r²SCAN gives B₃PAsSb (space group P3m1) ((0001)-plane biaxial strain: -1.5%) a total energy per atom referenced to zero strain of 7.369 meV atom⁻¹ and an average in-plane stress (tensile positive) of -5.509 GPa.